Simulation summary

r2SCAN meta-GGA run on amorphous phase of InGaZnO4 (3 K/ps quench), Ga atom (bonded to 4 O; to 5 O without the defect; 3.88 Å from the defect) at interstitial H (charge +1; as a hydroxyl; nearest metals Zn at 2.3 Å, Ga at 2.4 Å, In at 2.5 Å, In at 2.8 Å and Zn at 3.0 Å) (remark: such values missed their lab check; a learned potential made the glass; includes a lasting rearrangement of the glass) finished: quadrupole coupling C_Q of ⁷¹Ga = 20.6 MHz, field-gradient asymmetry η = 0.84